{"formula": "triclinic FeLa₂CaO₆", "sg": "P1̄, triclinic", "xc": "r2SCAN+U", "bulk modulus K [GPa]": 140}